First-principles data

HSE06 gives Ca on Ga's site next to Mn on Ga's site in wurtzite GaN (P63mc) (charge +1, spin 1, about Cs symmetry, nucleus: Ga with 4 N at 1.91 to 2.02 Å, 3.25 Å from the atom with the most spin, mean of 2 alike) a ⁶⁹Ga nuclear quadrupole coupling eQV_zz/h of 31.8 MHz, an EFG asymmetry (Vxx − Vyy)/Vzz of 0.36, a net unpaired spin inside the atomic Voronoi polyhedron of 0.009 electrons, a s-projected spin magnetization within the atom's PAW sphere of 0.003 electrons and a l = 1 component of the spin population in the atom's PAW sphere of 0.006 electrons.